DFT results

formula & space group & system & functional & result & expt. \\
\hline
Mg$_2$Ga$_2$S$_5$ & - & two-dimensional (2D) nanosheet, bilayer, 180° twist, S on top of S & HSE06+D3 & lattice parameter along the a axis 3.684 Å; ⟨d$_{NN}$⟩ 2.337 Å; thickness between the outermost atoms 27.92 Å; center-to-center interlayer distance 15.90 Å & - \\
GeP & - & sheet, two layers, parallel, P over a deeper P & HSE06+D3 & lattice parameter along the a axis 3.617 Å; ⟨d$_{NN}$⟩ 2.333 Å; thickness between the outermost atoms 12.49 Å; center-to-center interlayer distance 7.959 Å & - \\
TaPtSe$_3$Te & P3m1 & - & r²SCAN+D3(BJ) & lattice parameter along the a axis 3.655 Å; unit cell dimension c 12.13 Å; ρ 8.764 g/cm³; ⟨d$_{NN}$⟩ 2.584 Å; average distance from Ta to its 6 nearest neighbors 2.702 Å & - \\
Fe$_2$PtPdSi$_2$ & P4mm & - & PBEsol & lattice parameter along the a axis 3.523 Å; unit cell dimension c 6.162 Å; ρ 10.19 g/cm³; ⟨d$_{NN}$⟩ 2.353 Å; average distance from Si to its 9 nearest neighbors 2.454 Å & - \\
SiS$_2$ & - & two-dimensional (2D) nanosheet, parallel bilayer, S-on-S stacking & HSE06+D3 & lattice parameter along the a axis 3.257 Å; ⟨d$_{NN}$⟩ 2.289 Å; thickness between the outermost atoms 9.046 Å; center-to-center interlayer distance 6.437 Å & - \\
Mg$_2$Cd$_4$S$_4$TeSe & Cm & - & r2SCAN & lattice parameter along the a axis 22.01 Å; b 4.217 Å; unit cell dimension c 7.290 Å; ρ 4.332 g/cm³; ⟨d$_{NN}$⟩ 2.557 Å; angle between the a and c axes of the conventional cell 109.3 deg & - \\
RbZnP & P6$_3$/mmc & - & PBEsol & lattice parameter along the a axis 4.062 Å; unit cell dimension c 10.71 Å; ρ 3.947 g/cm³; ⟨d$_{NN}$⟩ 2.750 Å; average distance from P to its 3 nearest neighbors 2.345 Å & - \\
AgHgAl$_2$O$_4$ & P$\bar{6}$m2 & - & r2SCAN & lattice parameter along the a axis 2.889 Å; unit cell dimension c 12.84 Å; ρ 7.630 g/cm³; ⟨d$_{NN}$⟩ 2.001 Å; average distance from Al to its 6 nearest neighbors 1.920 Å & - \\
SnAt$_2$ & - & two-dimensional (2D) nanosheet, parallel bilayer, At-on-At stacking & r²SCAN+rVV10 & lattice parameter along the a axis 4.523 Å; ⟨d$_{NN}$⟩ 3.261 Å; thickness between the outermost atoms 11.93 Å; center-to-center interlayer distance 8.020 Å & - \\
VB & Pnma & - & r2SCAN & lattice parameter along the a axis 5.653 Å; b 2.968 Å; unit cell dimension c 4.299 Å; ρ 5.686 g/cm³; ⟨d$_{NN}$⟩ 2.008 Å; average distance from V to its 7 nearest neighbors 2.248 Å & VB (Cmcm): density = 5.6 g/cm³ \\
GaAlO2 & R-3m & - & r2SCAN & lattice parameter along the a axis 2.800 Å; unit cell dimension c 18.20 Å; ρ 5.186 g/cm³; ⟨d$_{NN}$⟩ 1.931 Å; average distance from Al to its 6 nearest neighbors 1.890 Å & - \\
Ge$_4$N$_4$SO & Cm & - & HSE06 & lattice parameter along the a axis 5.752 Å; b 9.910 Å; unit cell dimension c 5.106 Å; ρ 4.502 g/cm³; ⟨d$_{NN}$⟩ 1.839 Å; angle between the a and c axes of the conventional cell 90.69 deg & - \\
PtGaSi & P4/nmm & - & r2SCAN & lattice parameter along the a axis 4.105 Å; unit cell dimension c 5.922 Å; ρ 9.747 g/cm³; ⟨d$_{NN}$⟩ 2.503 Å; average distance from Ga to its 10 nearest neighbors 2.804 Å & - \\
In$_2$SeS & - & two-dimensional (2D) nanosheet, untwisted bilayer, S facing a hollow of the other layer & r²SCAN+D3(BJ) & lattice parameter along the a axis 3.942 Å; ⟨d$_{NN}$⟩ 2.583 Å; thickness between the outermost atoms 13.55 Å; center-to-center interlayer distance 8.319 Å & - \\
HfTiGe$_4$ & Amm2 & - & r2SCAN & lattice parameter along the a axis 3.710 Å; b 3.722 Å; unit cell dimension c 14.71 Å; ρ 8.454 g/cm³; ⟨d$_{NN}$⟩ 2.635 Å; average distance from Hf to its 10 nearest neighbors 2.863 Å & - \\